Q: What does HSE06 on r2SCAN geometries give for a Ga atom (bonded to 4 O; 3.58 Å from the defect) at interstitial H (charge -1; as H on metal; nearest metals Zn at 1.7 Å, Zn at 1.8 Å, Ga at 2.5 Å, Zn at 3.1 Å and Ga at 3.3 Å) in amorphous ternary oxide containing gallium and zinc in a mole ratio of 1 to 1 (remark: such values missed their lab check; a learned potential made the glass; usually not the lowest form at this charge)?
A: The ⁷¹Ga quadrupolar coupling constant C_Q is 13.0 MHz.

Task: estimate the RPBE//r2SCAN+rVV10 result for the etch step (*Ge)2(*SiF)SiF → the surface without it + SiF2(g) (SiF2 leaving, with its neighbour's F; Ge in place of two of the site's Si neighbours) on (2×1)-reconstructed Si(100) carrying one F on every dimer atom (1.18 nm² cell) (remark: r2SCAN+rVV10 missed its lab check on barriers; for the first to leave a perfect terrace; the products lie above the transition state; the saddle covers only part of the step).
Answer: activation energy barrier 3.68 eV and highest overall barrier between any state and a later state, with the desorption step counted 3.68 eV

Q: What does r²SCAN give for a C–vacancy defect pair (C_O–V_O) in monoclinic zirconia (in its lowest form at each charge) (remark: its two charges lie on unlike sites or axes; not checked against measurements)?
A: The double acceptor level (-1/-2) above Ev is 4.00 eV, the pressure derivative of the (-1/-2) level position above the valence-band maximum is 8 meV/GPa and the ∂(E_CBM − ε(-1/-2))/∂P is -8 meV/GPa.

Task: estimate the RPBE-D3//r2SCAN+rVV10 result for NO adsorbed on hydroxylated α-Al2O3(0001), with 15.3 bridging OH per nm² (coverage 0.73 per nm², intact) (remark: not checked against measurements).
Answer: adsorption energy (negative if bound) -0.27 eV

Task: estimate the ωB97M-V//ωB97X-D3(BJ) result for the gas-phase release of a singly charged iodine cation from SnF₂I⁺ to form SnF₂ (remark: not checked against measurements).
Answer: D(0 K) 1.80 eV

Q: What does rev-vdW-DF2 give for IrF₆ (solid) (molecular crystal, space group Pnma, 4 formula units per primitive cell) (remark: this method missed its lab check on differences between like compounds; probably too high, as the crystal has no thermal expansion or disorder)?
A: The molar sublimation entropy Δ_subS_m(298 K, 1 bar) is 149 J/(mol K).

Q: What does LAK on r2SCAN geometries give for an In atom (bonded to 5 O at 2.06 to 2.34 Å) in amorphous multicomponent oxide with In, Ga and Zn cations in a mole ratio of 2:1:2 (defect-free, quenched sample 4) (remark: such values missed their lab check, which had only other elements; a learned potential made the glass)?
A: The ¹¹⁵In nuclear quadrupole coupling constant (C_Q) is -188 MHz.

Q: What does ωB97M-V//ωB97X-D3(BJ) give for the electron-induced heterolytic dissociation GeCl₂(C₂H₄) → GeCl₂⁻ + C₂H₄⁺ in the gas phase (remark: not checked against measurements)?
A: The 0 K thermochemical limit for the reaction is 9.07 eV.

Task: estimate the LAK on r2SCAN geometries result for an O atom (bonded to 2 Ga and 2 Zn; 3.31 Å from the defect) at interstitial H (charge -1; as a hydroxyl; nearest metals Ga at 2.4 Å, Ga at 2.5 Å, Ga at 2.7 Å, In at 2.8 Å and Ga at 2.9 Å) in amorphous InGaZnO₄ (remark: such values missed their lab check; a learned potential made the glass; it may ionize in a larger cell; metals trap two of the electrons, and in HSE06 such forms are almost never as stable as charge +1; the sign means little, as η is near 1).
Answer: ¹⁷O quadrupole coupling constant (C_Q) -1.47 MHz

Task: estimate the PBEsol result for the close-packed A-step edge (square microfacet) on the (111) face of cobalt disilicide (CoSi₂) (fluorite structure, unreconstructed, terrace ending in a whole Si-Co-Si layer, one layer high, from the vicinal (335) surface with terraces 11.9 Å wide, third lowest-energy edge termination in PBEsol at midway chemical potentials, whose least coordinated atom is Co with 4 neighbours, with 1 fewer Si atom per period than the crystal and its terraces would have, for the Co atom with 4 neighbours within 2.76 Å).
Answer: displacement u⊥ from the bulk lattice site (normal to the vicinal plane, positive outwards) -0.18 Å, average relative bond-length change Δd/d_bulk -2.8 % and mean energy of the filled d states (EF set to zero) -1.56 eV

Task: estimate the r2SCAN ΔSCF result for an O atom (of a hydroxyl; neighbours In at 2.07 Å (which has 5 O), In at 2.26 Å (7 O); H at 0.983 Å; 0.98 Å from the defect) at interstitial H (charge -1; as a hydroxyl; nearest metals In at 2.4 Å, In at 2.5 Å, In at 2.9 Å, Ga at 2.9 Å and Ga at 3.3 Å) in amorphous multicomponent oxide with In, Ga and Zn cations in a mole ratio of 3:1:1 (remark: a learned potential made the glass; metals trap two of the electrons, and in HSE06 such forms are almost never as stable as charge +1; without the cell's charged background, about 0.2 eV higher per unit of positive charge).
Answer: O 1s core-level shift (CLS) from the mean O binding energy in the pristine film 0.50 eV

Q: What does HSE06 on r2SCAN geometries give for an O atom (bonded to 1 In and 2 Ga at 1.89 to 2.10 Å) in amorphous multicomponent oxide with In, Ga and Zn cations in a mole ratio of 1:2:1 (defect-free, quenched sample 1) (remark: such values missed their lab check; a learned potential made the glass)?
A: The ¹⁷O quadrupole coupling constant (C_Q) is 5.06 MHz.